First-principles data

With r²SCAN+rVV10, we obtain for B1-phase Al0.75Sc0.25N with Zn occupying 4.17% and Si occupying 4.17% of cation sites (stress-free, Al32Sc12Si2Zn2N48 SQS supercell, one configuration) an effective coordination number of silicon of 5.9, a mean bond distance of Si to its bonded neighbours of 1.967 Å, an effective coordination number of nitrogen of 5.7 and a mean bond distance of N to its bonded neighbours of 2.072 Å.